Calculated properties

Crystal & Space group & Theory & ΔE$_{hull}$ [meV/atom] & Cohesive energy E$_{c}$ [eV per atom] & Calculated density [g cm⁻³] & Formation energy per atom including spin-orbit coupling [eV per atom] \\
\hline
Ca$_{5}$SnBr$_{12}$ & C2/m & r²SCAN+rVV10 & 7 & 3.84 & 3.63 & -2.042 \\